Computed values

monoclinic Sr4AuBi2Sb2 [No. 12]
functional: r²SCAN+rVV10
mean Bader basin volume (Sr): 21.9 Å³
mean Bader basin volume (Au): 33.8 Å³
mean Bader basin volume (Bi): 46.3 Å³
mean Bader basin volume (Sb): 49.7 Å³

triclinic C14H18Br2N2Pd [No. 2]
functional: r²SCAN+rVV10
mean Bader basin volume (N): 11.4 Å³
mean Bader basin volume (H): 6.4 Å³
mean Bader basin volume (Pd): 16.8 Å³
mean Bader basin volume (C): 9.6 Å³
mean Bader basin volume (Br): 39.0 Å³